{"formula": "non-crystalline InGaZnO4", "case": "In-site Tl, average over sites", "xc": "r²SCAN", "remark": "the same calculation in HSE06 failed its lab check; a learned potential made the glass", "transition level above valence band (+1/0) [eV]": -0.07, "transition level above valence band (0/-1) [eV]": 2.00, "transition level above valence band (-1/-2) [eV]": 1.67, "transition level above valence band (0/-2) [eV]": 1.84}
{"formula": "non-crystalline In2O3", "case": "In-site Al, average over sites", "xc": "r²SCAN", "remark": "the same calculation in HSE06 failed its lab check; a learned potential made the glass", "transition level above valence band (+1/0) [eV]": -0.07}
{"formula": "non-crystalline GeO2", "case": "Ge-site Re, average over sites", "xc": "r²SCAN", "remark": "the same calculation in HSE06 failed its lab check; a learned potential made the glass", "transition level above valence band (+2/+1) [eV]": 1.36, "transition level above valence band (+1/0) [eV]": 2.63, "transition level above valence band (0/-1) [eV]": 3.42}
{"formula": "non-crystalline La2O3", "case": "Au in an interstitial position, average over sites", "xc": "HSE06", "remark": "this method failed its lab check; a learned potential made the glass", "transition level above valence band (0/-1) [eV]": 1.71, "transition level below conduction band (0/-1) [eV]": 3.02, "transition level above valence band (+3/+1) [eV]": 1.36, "transition level below conduction band (+3/+1) [eV]": 3.38, "transition level above valence band (+1/-1) [eV]": 2.58, "transition level below conduction band (+1/-1) [eV]": 2.15}
{"formula": "amorphous La2Si2O7", "case": "S on O's site, mean over sites", "xc": "HSE06", "remark": "this method failed its lab check; a learned potential made the glass", "transition level above valence band (+2/0) [eV]": 1.89, "transition level below conduction band (+2/0) [eV]": 3.95}
{"formula": "non-crystalline SiN1.333", "case": "Si-site Ta, average over sites", "xc": "HSE06", "remark": "this method failed its lab check in oxides; a learned potential made the glass", "transition level above valence band (+1/0) [eV]": 2.50, "transition level below conduction band (+1/0) [eV]": 1.71, "transition level above valence band (0/-1) [eV]": 2.35, "transition level below conduction band (0/-1) [eV]": 1.86, "transition level above valence band (+1/-1) [eV]": 2.43, "transition level below conduction band (+1/-1) [eV]": 1.78}
{"formula": "non-crystalline Al2O3", "case": "O-site S, average over sites", "xc": "r²SCAN", "remark": "the same calculation in HSE06 failed its lab check; a learned potential made the glass", "transition level above valence band (+2/+1) [eV]": 0.94, "transition level above valence band (+1/0) [eV]": 0.57, "transition level above valence band (0/-1) [eV]": 4.54, "transition level above valence band (+2/0) [eV]": 0.76}
{"formula": "non-crystalline HfO2", "case": "Ca in an interstitial position, average over sites", "xc": "r²SCAN", "remark": "the same calculation in HSE06 failed its lab check; a learned potential made the glass", "transition level above valence band (+2/+1) [eV]": 3.63, "transition level above valence band (+1/0) [eV]": 3.80, "transition level above valence band (+2/0) [eV]": 3.71}
{"formula": "non-crystalline Y2O3", "case": "Y-site Sc, average over sites", "xc": "r²SCAN", "remark": "the same calculation in HSE06 failed its lab check; a learned potential made the glass", "transition level above valence band (+1/0) [eV]": 0.12, "transition level above valence band (0/-1) [eV]": 3.94}
{"formula": "amorphous HfAl2O5", "case": "La on Hf's site, mean over sites", "xc": "r²SCAN", "remark": "the same calculation in HSE06 failed its lab check; a learned potential made the glass", "transition level above valence band (0/-1) [eV]": 0.46}
{"formula": "non-crystalline WO3", "case": "W-site Co, average over sites", "xc": "HSE06", "remark": "this method failed its lab check; a learned potential made the glass", "transition level above valence band (0/-4) [eV]": 2.27, "transition level below conduction band (0/-4) [eV]": 1.50}
{"formula": "amorphous ZrSiO4", "case": "O vacancy, mean over sites", "xc": "HSE06", "remark": "this method failed its lab check; a learned potential made the glass", "transition level above valence band (+2/+1) [eV]": 4.34, "transition level below conduction band (+2/+1) [eV]": 1.23, "transition level above valence band (+1/0) [eV]": 3.73, "transition level below conduction band (+1/0) [eV]": 1.83, "transition level above valence band (0/-1) [eV]": 5.02, "transition level below conduction band (0/-1) [eV]": 0.55}
{"formula": "non-crystalline SiO2", "case": "Si-site Co, average over sites", "xc": "r²SCAN", "remark": "the same calculation in HSE06 failed its lab check; a learned potential made the glass", "transition level above valence band (+1/0) [eV]": -0.07, "transition level above valence band (0/-1) [eV]": 2.49, "transition level above valence band (-1/-2) [eV]": 5.13}
{"formula": "non-crystalline Si2N2O", "case": "Ag in an interstitial position, average over sites", "xc": "HSE06", "remark": "this method failed its lab check in oxides; a learned potential made the glass", "transition level above valence band (+1/0) [eV]": 3.04, "transition level below conduction band (+1/0) [eV]": 1.64, "transition level above valence band (0/-1) [eV]": 3.03, "transition level below conduction band (0/-1) [eV]": 1.65, "transition level above valence band (+1/-1) [eV]": 3.04, "transition level below conduction band (+1/-1) [eV]": 1.65}
{"formula": "amorphous ZrO2", "case": "O vacancy, mean over sites", "xc": "HSE06", "remark": "this method failed its lab check; a learned potential made the glass", "transition level above valence band (+2/+1) [eV]": 4.25, "transition level below conduction band (+2/+1) [eV]": 0.96, "transition level above valence band (+1/0) [eV]": 4.36, "transition level below conduction band (+1/0) [eV]": 0.85, "transition level above valence band (0/-1) [eV]": 4.63, "transition level below conduction band (0/-1) [eV]": 0.58}
{"formula": "amorphous TiO2", "case": "Lu on Ti's site, mean over sites", "xc": "r²SCAN", "remark": "the same calculation in HSE06 failed its lab check; a learned potential made the glass", "transition level above valence band (0/-1) [eV]": 0.32}